r2SCAN+SOC run on orthorhombic ZnRh5 (space group Cmmm, no. 65) finished: electronic density of states near the Fermi level (within about 0.2 eV) = 1.239 states/eV per atom
TM run on tetragonal Hf2Te (space group I4/mmm, no. 139), keeping the Ti2Te lattice finished: electronic density of states near the Fermi level (within about 0.2 eV) = 0.618 states/eV per atom, avg. Fermi velocity vF = 5.544 10⁵ m/s
HSE06 run on tetragonal NiPtBaAs2 (space group I-4m2, no. 119) finished: electronic density of states near the Fermi level (within about 0.2 eV) = 0.503 states/eV per atom
WC run on cubic AuCuDy2 (space group Fm-3m, no. 225) finished: electronic density of states near the Fermi level (within about 0.2 eV) = 8.235 states/eV per atom, avg. Fermi velocity vF = 0.404 10⁵ m/s, spin polarization near the Fermi level = -93.57 %, maximum spin magnetic moment on a single atom = 4.700 Bohr magnetons